| Formula | Symmetry | System | Method | Remark | Result |
|---|---|---|---|---|---|
| α-cristobalite SiO2(101) with 4.9 single silanols per nm² | - | band of the bend of OH bonded to Hf and Si (one mode per cell) at the reacting site after the step O-HfBr3* + H2O → O-HfBr2(OH)* + HBr (earlier: HfBr4 binds at O-H and loses Br as HBr), 1.6 nm² cell | r²SCAN+rVV10 | the product may have lower forms | contribution of the assigned motion to the band 79 % |
| MgO | Fm-3m | Li on Mg's site, charge 0, spin 1/2, about C4v symmetry | DD-PBE0 on HSE06 geometries | HSE06, which gave the structure, may spread the hole too far | combined contribution of all lithium atoms to the net spin magnetisation 0.00 electrons; combined contribution of all magnesium atoms to the net spin magnetisation -0.02 electrons; combined contribution of all oxygen atoms to the net spin magnetisation 1.02 electrons |
| pristine rutile SnO2(110) | - | N atom (in C2H6N; bonded to 2 C, and to Sn of the surface) of reacted HfCp(NMe2)3 (split into C9H17HfN2 (on O) and C2H6N (on Sn)), adsorbed at a surface density of 0.78 × 10¹⁴ per cm² | HSE06 ΔSCF on r²SCAN+rVV10 geometries | not checked against measurements; other products may be lower | core-level N 1s binding-energy shift relative to N bonded to 2 C and Hf in gaseous HfCp(NMe2)3, a mean over 3 such atoms 0.78 eV |
| gaseous SnFBr3 | - | name: tribromofluorotin | binary-encounter-Bethe (BEB) theory on G0W0 levels//ωB97X-D3(BJ) | not checked against measurements | Maxwellian EII rate coefficient at kT_e = 2 eV 3.3e-16 m³/s; Maxwellian EII rate coefficient at kT_e = 3 eV 3.2e-15 m³/s; Maxwellian EII rate coefficient at kT_e = 5 eV 2.3e-14 m³/s; Maxwellian EII rate coefficient at kT_e = 10 eV 1.2e-13 m³/s |
| intermediate in the gas-phase formation of RuH(CH3)Cl2(CO)2 from RuCl2(CO)2 and CH4 via oxidative addition | - | 2S+1 = 1, both reactant-side and product-side bonds present | PBE0-D3(BJ)//ωB97X-D3(BJ) | not checked against measurements | relative enthalpy ΔH at 298 K (isolated reactants taken as zero) -20.6 kJ mol⁻¹ |
| H_i near the interface between amorphous SiO2 and β-Ga2O3(-201) | - | 0.1 Å into the β-Ga2O3 from interface 2, bonded to 1 O at charge +1, bonded to 1 Ga at charge -1 | HSE | one site in one model; its depth differs with its charge; this method missed its lab check | (+1/-1) CTL referenced to the VBM of β-Ga2O3 4.11 eV; transition level below conduction band of β-Ga2O3 (+1/-1) 0.08 eV; ε(+1/-1) − E_VBM, a-SiO2 4.47 eV; CTL (+1/-1) depth below the a-SiO2 CBM 3.00 eV |
| bare zinc-blende ZnS(110) | - | etch step (*F)(*S)(*SH)ZnF → the surface without it + ZnF2(g) (ZnF2 leaving; once the site has reacted with 2 HF), 1.22 nm² cell | r²SCAN+rVV10 | not checked against measurements | reaction energy to the separated products 1.67 eV |
| adsorbed O atom on RuAl(110) with mixed Al–Ru termination | - | - | rev-vdW-DF2 | - | minimum adsorbate–surface O–Al distance 1.80 angstrom; minimum adsorbate–surface O–Ru distance 2.02 angstrom |
| 4H-carborundum | #186 | fluorine atom occupying a carbon lattice site paired with a titanium atom occupying a silicon lattice site, lowest-energy configuration for each charge state | HSE | not checked against measurements | algebraically smallest eigenvalue of Pij, the elastic dipole tensor, in the 0 charge state (positive if the crystal expands) 2.7 eV; median of the three elastic dipole tensor eigenvalues for the defect with charge 0 (positive when the crystal tends to expand) 4.2 eV; P1 in the 0 charge state (elastic dipole principal values ordered P1 ≥ P2 ≥ P3, positive for dilatation of the crystal) 34.5 eV |
| the reaction Ir(CH2CHCH2)(CO)3* + O* → Ir(CO)3* + CH2CH(CH2)O* on Ir(211) precovered with 7.7 O per nm² | - | 1.82 nm² cell | rev-vdW-DF2 | an earlier saddle may be higher | length of the breaking Ir-C bond in the transition state 3.13 angstrom; C-O separation at the saddle point for the nascent bond 2.00 angstrom; modulus of the imaginary harmonic frequency of the transition structure on a rigid slab 286 cm^-1; total net Bader charge of the adsorbed species in the TS geometry -0.45 e; ΔZPE‡ (forward) -0.05 eV |
| subsurface interstitial F under the Si-terminated hexagonal MoSi2(10-11) surface | - | 1.4 fluorine atoms per nm², in the most stable of the sites lying 2.15 to 4.3 Å under the surface | r²SCAN+rVV10 on rescaled rev-vdW-DF2 geometries | the same calculation in rev-vdW-DF2 missed its lab check on pure metals; metastable, as a structure with a displaced host atom lies lower | energy change on inserting one F atom into the solid from gaseous HF with evolution of ½ H2 gas (negative if energy is released) 3.56 eV; ΔE relative to on-surface F 4.90 eV |
| gallium(III) antimonide | #216 | uniaxial strain εzz, z ⊥ (100), εxx = εyy = εxy = 0 | RPBE | not checked against measurements | theoretical strength in uniaxial strain, taken at the first true-stress peak 10.3 GPa; engineering strain at the peak of the tensile stress–strain curve 33 % |
| amorphous In-Ga-O with In:Ga = 1:2 | - | O atom (bonded to 1 In and 2 Ga at 1.90 to 2.10 Å), undefected host, quenched structure no. 4 | HSE06 on r²SCAN geometries | such values missed their lab check; a learned potential made the glass | NQCC C_Q for ¹⁷O 5.51 MHz |
| Σ35 (513)[11-2] symmetric tilt grain boundary in fcc Cu | - | tension along z (GB normal) at 0 K, εxx = εyy = 0, 40-site bicrystal, min. width 4.4 Å, inter-GB distance 12 Å, ENCUT = 450 eV, εzz referred to the pure bicrystal length, σzz > 0 for tension | GGA-PBEsol | - | tensile stress at 0% strain -0.2 GPa; tensile stress at 3% strain 5.4 GPa; tensile stress at 6% strain 10.0 GPa; tensile stress at 9% strain 13.5 GPa; tensile stress at 12% strain 16.0 GPa; tensile stress at 15% strain 17.5 GPa |
| monoclinic hafnium(IV) oxide | #14 | lutetium atom occupying a hafnium lattice site paired with an yttrium atom occupying a hafnium lattice site, charge -1, spin 1/2, about C1 symmetry, nucleus: O with 2 Hf at 2.00 to 2.09 Å and 1 Lu at 2.16 Å, 2.78 Å from the atom with the most spin | HSE | this charge is never the stable one | ¹⁷O HFC principal value Aii (lowest in magnitude) -1.28 MHz; intermediate-magnitude principal value of the ¹⁷O hyperfine tensor -1.40 MHz; principal component of A(¹⁷O) with the largest absolute value -19.5 MHz; core contribution to the ¹⁷O Fermi contact term 4.93 MHz |
| the aqueous cleavage of the Si-Si bond of Si(OH)3-SiH(SiH3)2 (a cluster model of silicon) by OH⁻ | - | 3 further explicit waters, etchant at 1 mol/L, associative path | r²SCAN-D4/SMD//B3LYP-D4 | this method missed its lab check | ΔG of the reactant complex vs. separated reactants (25 °C) -23.9 kJ mol⁻¹; Gibbs free energy of the first transition state (Si-O bond formation and H transfer) relative to the separated reactants at 25 °C 31.2 kJ mol⁻¹; G_rel of the 1st intermediate (adduct, T = 25 °C, referenced to separated reactants) 6.9 kJ mol⁻¹; G_rel of intermediate 2 after bond scission and attachment of a new group to the center (25 °C, reference: separated reactants) -44.8 kJ mol⁻¹; free energy of the H-transfer transition state TS3 relative to the isolated reactants at 25 °C -43.0 kJ mol⁻¹; Gibbs energy ΔG of the post-reactive complex relative to the reactants at infinite separation (25 °C) -104.6 kJ mol⁻¹ |
| amorphous In-Ga-Zn oxide (In:Ga:Zn = 2:3:1) | - | O atom (bonded to 3 Ga; 3.62 Å from the defect) at interstitial H (charge -1; as H on metal; nearest metals In at 1.9 Å, In at 2.0 Å, Ga at 3.0 Å, Ga at 3.2 Å and In at 3.4 Å) | LAK on r²SCAN geometries | such values missed their lab check; a learned potential made the glass; the structure isn't a minimum in HSE06; usually not the lowest form at this charge | NQCC C_Q for ¹⁷O 5.48 MHz |
| amorphous Ga-Zn-O with Ga:Zn = 1:1 | - | Zn atom (bonded to 5 O; to 6 O without the defect; 3.68 Å from the defect) at interstitial H (charge -1; as H on metal; nearest metals Zn at 1.7 Å, Zn at 1.7 Å, Ga at 2.6 Å, Ga at 3.0 Å and Zn at 3.4 Å) | LAK on r²SCAN geometries | such values missed their lab check; a learned potential made the glass; the structure isn't a minimum in HSE06; usually not the lowest form at this charge | C_Q (e²qQ/h) of ⁶⁷Zn -31.7 MHz |
| gaseous IrOF | - | name: fluorooxoiridium | binary-encounter-Bethe (BEB) theory on G0W0 levels//ωB97X-D3(BJ) | not checked against measurements | total ionization cross section at an incident electron energy of 100 eV 8.02 Å²; total ionization cross section at an incident electron energy of 200 eV 6.88 Å²; total ionization cross section at an incident electron energy of 500 eV 4.33 Å²; total ionization cross section at an incident electron energy of 1000 eV 2.70 Å² |
| the reaction Ti(N(CH3)2)4* → Ti(N(CH3)2)3* + N(CH3)2* on Si-terminated C54-TiSi2(111) precovered with 8.8 Si per nm² | - | 1.82 nm² cell | rev-vdW-DF2 | the barrier may be far too high, as the path may not begin at the reactant's lowest pose; the search may have missed a lower arrangement of the layer | length of the breaking Ti-N bond in the transition state 3.07 angstrom; modulus of the imaginary harmonic frequency of the transition structure on a rigid slab 95 cm^-1; total net Bader charge of the adsorbed species in the TS geometry -0.43 e; ΔZPE‡ (forward) 0.02 eV |
| amorphous indium gallium zinc oxide with an atomic ratio of In:Ga:Zn = 3:2:1 | - | O atom (bonded to 2 In, 1 Ga and 1 Zn; 2.53 Å from the defect) at an O vacancy (charge +2; the missing O was bonded to 1 In, 1 Ga and 1 Zn; nearest metals Ga at 2.2 Å, In at 2.5 Å, Zn at 2.6 Å, In at 3.1 Å and Ga at 3.5 Å) | r²SCAN | such values missed their lab check; a learned potential made the glass | NQCC C_Q for ¹⁷O -2.19 MHz; quadrupolar asymmetry parameter ηQ 0.69 |
| reaction Al(C2H5)2(Cp)* → Al(C2H5)(Cp)* + C2H5* on Al-terminated Ni2Al3(10-11) | - | - | RPBE//rev-vdW-DF2 | an adsorbate's ring lies on the surface, and has nearly left its metal; no saddle was found on the path | energy barrier of the proposed pathway from the adsorbed reactant 0.34 eV |
| isolated Re atom on free-standing monolayer octahedral (1T) PtSe2 with one Pt site vacant | - | deposited from above, final relaxed position | r²SCAN+rVV10 | - | Bader charge of Re 0.60 e; Hirshfeld moment on Re 0.45 Bohr magnetons; M_tot 1 Bohr magnetons; shortest Re–Se distance d_min 2.29 angstrom; shortest Re–Pt distance d_min 2.71 angstrom |
| gaseous Rh(EtCp)2 | - | name: bis(ethylcyclopentadienyl)rhodium | G0W0@ωB97X-D3(BJ)//ωB97X-D3(BJ) | not checked against measurements | BE of occupied level 25 (levels counted from the highest, degeneracies grouped) 20.2 eV; BE of occupied level 26 (levels counted from the highest, degeneracies grouped) 22.1 eV; BE of occupied level 27 (levels counted from the highest, degeneracies grouped) 24.5 eV; BE of occupied level 28 (levels counted from the highest, degeneracies grouped) 26.7 eV |
| beta-Ga2O3 | C2/m | C on O's site next to interstitial Li, charge 0, spin 1/2, on the O site with 4 Ga at a mean 2.01 Å, about C1 symmetry, nucleus: Ga with 3 O at 1.82 to 1.94 Å, 1 C at 1.92 Å and 1 Li at 2.33 Å, 1.92 Å from the atom with the most spin | PBEsol on HSE06 geometries | this charge is never the stable one; the sign means little, as η is near 1 | nuclear quadrupole coupling constant (NQCC) of gallium-69 36.5 MHz |
| reaction of RuHF4 with H2 to form RuH2F3 and HF in the gas phase | - | - | ωB97X-D3(BJ) | - | transition-state entropy at 298 K and 1 bar (relative to the separated reactants, quartet path, step 1 of 2) -92.3 J/(mol K); zero-point contribution to the transition-state enthalpy (relative to the separated reactants, quartet path, step 1 of 2) -6.4 kJ/mol |
| the reaction SiH2I2* → SiHI2* + H* on Si-terminated Mo3Si(110) precovered with 7.4 Br per nm² | - | 1.35 nm² cell | harmonic transition-state theory on rev-vdW-DF2 | this method missed its lab check on clean surfaces' barriers; the layer rearranges into a higher form than its reference, and a lower one may exist; an adsorbed state may be short-lived; only an estimate, as no saddle converged | log10(k_rev/s⁻¹) at 300 °C, per site at unit coverages 11.1 |
| the gas-phase dissociative ionization e⁻ + Ir(iPr-amd)(C2H4) → Ir(C2H4) + iPr-amd⁺ (rearranged) + 2 e⁻ | - | iPr-amd: N,N'-diisopropylacetamidinato | r²SCAN-D4//ωB97X-D3(BJ) | not checked against measurements | thermodynamic threshold (T = 0 K) 9.39 eV |
| LaF3 surface with (0001) orientation | - | ligand transfer F* + TiCl4 → Cl* + TiFCl3, which hands Cl to a top La atom (originally bonded to 9 F; already with 1 Cl in place of as many F), A = 1.33 nm² per surface cell | transition-state theory on RPBE//r²SCAN+rVV10 | r2SCAN+rVV10 missed its lab check on barriers; a lower path may exist; other bonds change too | log10 of the rate per vacant site in s⁻¹ for barrier crossing from the gas phase, 1 Torr and 250 °C -7.9; log10 of the rate per vacant site in s⁻¹ for barrier crossing from the gas phase, 1 Torr and 350 °C -6.5 |
| germanium | #227 | ordered alloy formed by replacing 1 out of every 16 Ge atoms with Sn, neutral Ge15Sn supercell, space group R3m, uniaxial tension along [111], all other stress components relaxed | RPBE | - | σ_true (tension, ε = 15%) 10.0 GPa; σ_true (tension, ε = 16.2%) 10.1 GPa; σ_true (tension, ε = 17.5%) 10.0 GPa; σ_true (tension, ε = 20%) 9.20 GPa |
| reaction of Sn(CH3)3F with HF to form Sn(CH3)2F2 and CH4 in the gas phase | - | - | ωB97X-D3(BJ) | - | entropy of the singlet transition state relative to the separated reactants at 298 K and 1 bar -143.0 J/(mol K); zero-point energy correction to the activation enthalpy from separated reactants (singlet pathway) -0.5 kJ mol⁻¹ |
| the reaction SiH4* → SiH3* + H* on Ni-terminated δ-Ni2Si(100) (axes b < a < c) precovered with 5.7 Cl per nm² | - | 1.05 nm² cell | r²SCAN+rVV10//rev-vdW-DF2 | the same calculation in rev-vdW-DF2 missed its lab check on clean surfaces' barriers | forward activation barrier from the adsorbed reactant 0.35 eV; transition-state energy relative to the separately adsorbed products 0.55 eV; Ea,app (from the gas-phase reactant) -1.39 eV; transition-state energy relative to that on the clean surface, both referenced to the gas phase 0.47 eV |